First-principles data

barium bismuth bromide Ba2BiBr (space group R-3m) by r²SCAN+rVV10 => volume per atom 42.3 Å³ per atom
F19 O5 V6 (space group P1) by r²SCAN+U+rVV10 => volume per atom 12.3 Å³ per atom